Computed values

| Formula | Symmetry | Method | Remark | Heat of formation [eV atom⁻¹] |
|---|---|---|---|---|
| orthorhombic C$_{4}$Si$_{3}$Ti | #25 | rev-vdW-DF2 | - | 0.45 |
| trigonal ordered PbSe$_{0.5}$Te$_{0.5}$ | #156 | PET-MAD-S 1.6 (machine-learned potential) | - | -0.44 |
| orthorhombic ordered CdS$_{0.5}$Se$_{0.25}$Te$_{0.25}$ | #47 | SevenNet-0 (machine-learned potential) | - | -0.41 |
| Ga8Te3Se3S2 | P3m1 | MACE-MPA-0 (machine-learned potential) | doubtful: it includes the strain energy of another functional's geometry | -0.49 |